First-principles data

Within r2SCAN, SrTaRuAs2 (space group I-4m2, tetragonal) is found to have a N(E_F) of 0.52 per eV per atom. Within r2SCAN, La4YIn5 (space group P4/mmm, tetragonal) is found to have a N(E_F) of 0.43 per eV per atom.